Calculated properties

clean (100)-oriented TiN surface, O atom (bonded to S) of intact adsorbed MeSO3H, θ = 0.86 nm⁻²
functional: RPBE ΔSCF on r2SCAN+rVV10 geometries
remark: not checked against measurements; at best metastable, as a reacted form is lower; the hole is probably overscreened in this small cell; a charge-transfer final state, so the main line may lie higher
core-level O 1s binding-energy shift (relative to O bonded to S in gaseous MeSO3H, 1.43 Å from its heavy neighbour, after adding the adsorbate-free surface's work function): -1.93 eV

wurtzite ZnO co-doped with Li (8.33% of cation sites) and Y (8.33% of cation sites), cell and ions relaxed to zero stress, one Zn40Li4Y4O48 SQS cell, single ferroelectric domain
functional: r²SCAN
remark: not checked against measurements
C11: 176 GPa
C12: 108 GPa
C13: 97 GPa
C33: 158 GPa
C44: 35 GPa

amorphous SiO2 with 4.1 OH per nm², gain peak (mostly the O-H stretch of hydrogen-bonded OH bonded to Si; the lower in wavenumber of 2 such) in the infrared difference spectrum (after less before, reacting groups only, field normal to the surface, 20 cm-1 line width) of the step O-H* + SiMe3(NC4H8) → O-SiMe2(NC4H8)* + CH4, 1.5 nm² cell
functional: r2SCAN+rVV10
remark: not checked against measurements; one small patch, and a learned potential made the glass; the product may have lower forms
ΔIIR gained per cell (equal-height single line): 220 km/mol

amorphous ternary oxide containing indium and gallium in a mole ratio of 2 to 1, In atom (with a share of the trapped electrons; neighbours O at 2.17, 2.23, 2.31 and 2.34 Å; nearest metal Ga at 2.76 Å; 1.94 Å from the defect) at an O vacancy holding one H (charge -1; as H on metal; the missing O was bonded to 1 In and 2 Ga; nearest metals Ga at 1.7 Å, Ga at 1.9 Å, In at 1.9 Å, In at 3.2 Å and In at 3.3 Å)
functional: HSE06 on r2SCAN geometries
remark: such values missed their lab check, which had only other elements; a learned potential made the glass; it may ionize in a larger cell; metals trap two of the electrons, and in HSE06 such forms are almost never as stable as charge +1; the sign means little, as η is near 1
C_Q (e²qQ/h) of ¹¹⁵In: -235 MHz
quadrupole asymmetry parameter η: 0.92

reaction 3 RhCl(PF3)2(g) + 11/4 Si2H6(g) → Rh3Si4(s) + 6 PF3(g) + 3/2 SiCl2(g) + 33/4 H2(g)
functional: ωB97M-V with measured sublimation enthalpies and rev-vdW-DF2's formation energy of the solid
remark: this method missed its lab check
ΔrH(298 K): -8.14 eV

amorphous ternary oxide containing indium and gallium in a mole ratio of 1 to 5, In atom (with a share of the trapped electrons; neighbours O at 2.15, 2.20, 2.33 and 2.34 Å; nearest metal Ga at 2.62 Å; 2.82 Å from the defect) at interstitial H (charge -1; as a hydroxyl; nearest metals Ga at 2.3 Å, Ga at 2.7 Å, Ga at 2.7 Å, Ga at 2.7 Å and In at 2.8 Å)
functional: LAK on r2SCAN geometries
remark: such values missed their lab check, which had only other elements; a learned potential made the glass; metals trap two of the electrons, and in HSE06 such forms are almost never as stable as charge +1; includes a lasting rearrangement of the glass
C_Q (e²qQ/h) of ¹¹⁵In: -488 MHz
quadrupole asymmetry parameter η: 0.19

ZrN [Fm-3m], V dissolved, chemical potentials bounded by the elemental phases or spontaneous vacancy formation, competing compounds not considered
functional: RPBE on r2SCAN geometries
remark: not checked against measurements
Zr-rich equilibrium activation enthalpy of interstitial diffusion, with its most stable site as the zero of energy: 6.75 eV
N-rich equilibrium activation enthalpy of interstitial diffusion, with its most stable site as the zero of energy: 8.72 eV

gas-phase ion-pair formation e⁻ + AcOtBu → tBu⁺ + OAc⁻ + e⁻, parent molecule: tert-butyl acetate
functional: CCSD(T)//ωB97X-D3(BJ)
remark: not checked against measurements
thermochemical onset at 0 K: 7.39 eV

fluorinated wurtzite-phase ZnO(10-10) in a rearranged configuration with surface fluorine, at an adsorbed HF loading of 4.5/nm², A = 1.34 nm² per surface cell
functional: r2SCAN+rVV10
remark: a rebuilt layer, which a real surface needn't reach
average Bader charge before modification on lifted surface Zn bonded to 1 added F: 1.34 e
mean q_Bader(Zn) after modification, lifted surface Zn bonded to 1 added F atoms: 1.47 e
average length on the unmodified surface of the back bonds to O that stay intact, for surface Zn later lifted and bonded to 1 added F: 1.934 Å
average length of the remaining back bonds to O on the modified surface, for lifted surface Zn binding 1 added F: 1.982 Å

ZnO (P63mc) with I on 1.39% of the O sites (5.9×10²⁰ cm⁻³), periodic array of neutral dopants, at the undoped r2SCAN lattice, no spin-orbit coupling
functional: LAK on r2SCAN geometries
remark: not checked against measurements
ratio of free-electron concentration to dopant concentration: 1

monoclinic ZrO2, Al_Zr-Sc_Zr, charge -1, spin 1/2, about C1 symmetry, nucleus: Sc with 7 O at 2.06 to 2.37 Å, part of the defect, 2.37 Å from the atom with the most spin
functional: r2SCAN on HSE06 geometries
remark: not checked against measurements; this charge is never the stable one
scandium-45 quadrupole coupling constant (QCC): -17.4 MHz

orthorhombic perovskite PbZrO3 [Pbam], Ti_Zr
functional: DD-RSH-CAM
remark: this charge state isn't settled
closest titanium–oxygen distance, charge state -4: 2.05 Å
titanium displacement from the lattice site in the -4 charge state: 0.17 Å